Simulation summary

| Crystal | Functional | Remark | Activation barrier for atomic exchange between the adatom and the surface layer [eV] |
|---|---|---|---|
| Hf adatom on Mo(211) | r²SCAN+rVV10 | this method missed its lab check on barriers; the program warned about an electronic state; the slab's magnetism may be an artefact | 1.568 |
| Cu monomer on Al(111) with a quarter of the first-layer atoms replaced by Ge | PBEsol | not checked against measurements; the adatom is metastable, as it's lower once it enters or rearranges the surface; the added element's arrangement is assumed | 0.095 |
| W monomer on Ru(0001) with a quarter of the first-layer atoms replaced by Pb | PBEsol | not checked against measurements; a lower route may have been missed; a lower site may have been missed; the adatom is metastable, as it's lower once it enters or rearranges the surface; it may sink or react before it hops; the added element's arrangement is assumed | 1.780 |